Formula  Case  Theory  Remark  log10 of the site-normalised net rate (s⁻¹) at 150 °C, parallel reactions not considered  log10 of the site-normalised net rate (s⁻¹) at 250 °C, parallel reactions not considered  log10 of the site-normalised net rate (s⁻¹) at 350 °C, parallel reactions not considered  log10 of the site-normalised net rate (s⁻¹) at 450 °C, parallel reactions not considered
amorphous SiO2 surface bearing 4.1 OH groups per nm²  reaction O-H* + SiCl4 → O-SiCl3* + HCl, 1.45 nm² periodic slab, gas held at 10 Pa  transition-state theory on r2SCAN+rVV10  this method missed its lab check on sticking probabilities; one patch of a glass that a learned potential made; the adsorbed and transition states count from slightly different forms of the surface; the slab has a lower form  -7.0  -5.8  -4.9  -4.3